Computed values

According to r2SCAN, orthorhombic ErP5O14 has a volume per atom of 12.3 A^3/atom. At the r2SCAN+rVV10 level, HfNi6InGa6 [R-3m] shows a shear modulus G of 60 GPa and an E of 158 GPa. At the DD-r2SCANH with spin-orbit coupling level, LiInO2 [Fd-3m] shows an Eg^dir − Eg (DD-r2SCANH) of 0.00 eV. At the HSE06 level, LiAgCd2Ga2S6 [Pc] shows a volume per atom of 22.5 A^3/atom. According to HSE06, Ba4Sr12LaAsS16 [P-1] has a calculated band gap of 1.66 eV. According to r2SCAN, Si2O3S2 [C2/c] has a shear modulus G of 25 GPa and an E of 57 GPa. At the r2SCAN level, WRe [P21/m] shows a heat of formation of 0.04 eV per atom. According to r2SCAN, the barium lutetium oxide Ba3Lu4O9 [R32] has a magnetic moment per atom of 0.00 μ_B/atom. At the r2SCAN level, the scandium hafnium tantalum nitride Sc3Hf4TaN8 [R-3m] shows a magnetic moment per atom of 0.00 μ_B/atom. At the r2SCAN level, NaTi12B6N6S6 [P-62m] shows a magnetic moment per atom of 0.00 μ_B/atom. According to r2SCAN, the (110) face of potassium molybdenum fluoride K3MoF6 [Ia-3] has a surface energy σ of 0.40 J m⁻². At the r2SCAN level, the hafnium titanium oxide Hf3TiO8 [P-1] shows a shear modulus G of 88 GPa and an E of 228 GPa. At the r2SCAN level, the (0001) face of Ti8Al4CN3 [P-3m1] shows a surface energy σ of 2.28 J m⁻². According to r2SCAN, K2LiTi4Si8O24 [P-1] has a volume per atom of 12.0 A^3/atom. According to r2SCAN, the (112) face of thorium zirconium antimonide ThZrSb [P4/nmm] has a work function of 3.25 eV. At the r2SCAN level, orthorhombic antiperovskite Ca3GeO [Pnma] shows a crystal density of 3.32 g/cm³, a decomposition energy (negative if stable) of -21 meV/atom and an atomisation energy per atom of 4.34 eV per atom. According to r2SCAN, the rhodium platinum antimonide RhPtSb2 [P-6m2] has a heat of formation of -0.47 eV per atom. At the HSE06 level, Si(SO4)2 [P21/c] shows a magnetic moment per atom of 0.00 μ_B/atom. According to r2SCAN, the (0001) face of NaNb9C6S6 [P-31m] has a surface energy σ of 0.29 J m⁻². According to r2SCAN+rVV10, the (0001) face of aluminum sulfide Al2S3 [P321] has an ionization potential of 5.31 eV. According to r2SCAN+U, the barium chromium oxide Ba3Cr2O8 [C2] has an incompressibility of 79 GPa. At the r2SCAN+rVV10 level, the potassium indium fluoride KInF3 [P21/c] shows a crystal density of 3.94 g/cm³, a decomposition energy (negative if stable) of 74 meV/atom and an atomisation energy per atom of 3.98 eV per atom. According to r2SCAN, the (001) face of BaMgPd intermetallic [P4/nmm] has a work function of 2.15 eV. According to r2SCAN, β-Bi2O3 has a heat of formation of -1.27 eV per atom. In the lab, Bi2O3 (P21/c) shows a formation enthalpy of -577 kJ/mol (298 K).